Calculated properties

When a surface Ta atom (bonded to H and 10 Ta, and to Si of the adsorbate; level with the adsorbate-free surface's top heavy atom) beside reacted SiH2Cl2 (split into SiH (on Ta), H (on Ta) and 2 × Cl (on Ta)) on adsorbate-free Ta(110) (adsorbed at an areal density of 0.81/nm²) is calculated with RPBE ΔSCF on r2SCAN+rVV10 geometries (remark: its lab check passed, but had no case like this; other products may be lower), the Ta 4f7/2 binding energy (referenced to the Fermi level, calibrated to one measured line) is 21.80 eV and the Ta 4f7/2 BE shift from the substrate signal is 0.23 eV.

When a surface Ta atom (bonded to 5 N, and to Cl of the adsorbate; 0.6 Å below the adsorbate-free surface's top heavy atom; one of 5 alike) beside intact adsorbed Si2Cl6 on clean cubic TaN(100) in a distorted geometry (adsorbed at an areal density of 0.65/nm²) is calculated with PBEsol ΔSCF on r2SCAN+rVV10 geometries (remark: its lab check passed, but had no case like this; the thin slab distorts; the surface is metastable, as it has a lower form; partly dissociated, with a bond stretched by over 18%; the slab is probably too thin, so it may be 0.4 eV off; its calibration, in a metal, may not carry over), the Ta 4f7/2 binding energy (referenced to the Fermi level, calibrated to one measured line) is 23.81 eV.